DFT results

## DyCuSb2 in P4/nmm
PBEsol results
formation energy: -0.68 eV per atom

## L12 PdCu3 in Pm-3m, As substituting for Cu, 16.7% As
r²SCAN results
density of states within about 0.4 eV of the Fermi level: 0.350 states/eV per atom